Computed values

[PET-MAD-S 1.6 (machine-learned potential)] AsLi3SSe3 in Cm, constrained to the Li3SbSe3S lattice: lowest zone-centre optic mode frequency (negative when imaginary) = 64.05 1/cm
[WC] GeSi2 in P3m1, -2.4% uniaxial strain along [0001]: mean atomic volume = 20.7 Å³/atom
[WC] LiTe2Y in P3m1: hole eff. mass (directional harmonic avg.) = 0.342 m_0
[PBEsol] Ge4MoV in C2/m: density of electronic states g(E) within roughly 0.2 eV on either side of the Fermi level = 0.399 states/eV per atom, isotropic shear modulus μ (Hill approximation) = 128.7 GPa, Young's modulus (Voigt–Reuss–Hill average) = 305.7 GPa, directionally averaged bare plasma frequency = 3.487 eV, product of resistivity and electron mean free path, averaged over directions = 17.23 10⁻¹⁶ Ω m², Poisson's ratio (Voigt–Reuss–Hill average) = 0.188
[r2SCAN+D3(BJ)-ATM] AgLiPd2Ti2 in Amm2: density of electronic states g(E) within roughly 0.2 eV on either side of the Fermi level = 0.535 states/eV per atom
[r²SCAN] Ag2Cl6RbY in R-3 (remark: doubtful): hole eff. mass (directional harmonic avg.) = 3.563 m_0
[HSE06+D3(BJ)] Te4Sb3AsBr4 in Cm (remark: without LO-TO splitting): highest phonon wavenumber at q = 0 (without LO–TO splitting) = 216 1/cm
[PET-OMAD-S (machine-learned potential)] Cu3Sc3Se8Si in P-4, -2.4% equibiaxial strain in (001): E_strained − E_unstrained = 1.967 meV/atom, ⟨σ∥⟩ (tension positive) = -0.507 GPa